Calculated properties

MnCoAl2 (P4/mmm), +2.4% biaxial strain in the (110) plane
functional: MACE-MPA-0 (machine-learned potential)
energy difference ΔE with respect to the unstrained lattice: 8.200 meV per atom
⟨σ∥⟩ (tension positive): 4.329 GPa